Compound & Space group & Method & Coupled-cluster CCSD(T) lattice energy E$_{latt}$ [kJ mol⁻¹] \\
\hline
pyrazine (C$_{4}$H$_{4}$N$_{2}$) & - & CCSD(T) on pairs of molecules (with Hartree-Fock, MP2 and D4 for the rest) & 60.6 \\
dimorphite (As$_{4}$S$_{3}$) & Pnma, orthorhombic & CCSD(T) on pairs of molecules (with Hartree-Fock, MP2 and D4 for the rest) & 114.2 \\
rhombohedral Se & R$\bar{3}$, rhombohedral & CCSD(T) on pairs of molecules (with Hartree-Fock, MP2 and D4 for the rest) & 137.2 \\